Calculations on an O atom (of a hydroxyl; neighbours Ga at 2.02 Å (which has 5 O), Ga at 2.08 Å (4 O), Zn at 2.10 Å (5 O); H at 0.971 Å; 0.97 Å from the defect) at an O vacancy holding two H (charge +2; as one H on metal and a hydroxyl; the missing O was bonded to 1 In and 2 Ga; nearest metals Ga at 1.9 Å, Ga at 2.1 Å, In at 2.3 Å, Zn at 2.9 Å and Zn at 3.1 Å) in InGaZnO₄ in the amorphous state with r2SCAN ΔSCF (remark: a learned potential made the glass; includes a lasting rearrangement of the glass; without the cell's charged background, about 0.2 eV higher per unit of positive charge) yield an O 1s XPS binding energy shift vs. the mean over O atoms in the defect-free film of 1.87 eV.